crystal  case  method  remark  wave number (harmonic) [cm-1]
α-cristobalite SiO2(101) with 4.9 single silanols per nm²  band of the torsion of OH bonded to Hf (one mode per cell) at the reacting site before the step Hf-O-H* + TiCl4 → Hf-O-TiCl3* + HCl (earlier: HfCl4 binds at O-H and loses Cl as HCl, then H2O replaces the grafted group's Cl with OH, releasing HCl (three times)), 1.6 nm² cell  DFT (PBEsol)  such values missed their lab check in r2SCAN+rVV10; less sure, as it couples to atoms that were held  419